Computed values

Crystal; System; Functional; Remark; Work function [eV]
GeGa2Te4; ultrathin sheet; DFT (PBEsol); doubtful; 5.0
NbWSe4; sheet; r2SCAN meta-GGA; -; 5.5
SnZrSe4; ultrathin sheet; DFT-LDA; -; 6.0
NbSSe; ultrathin sheet; revPBE; doubtful; 5.8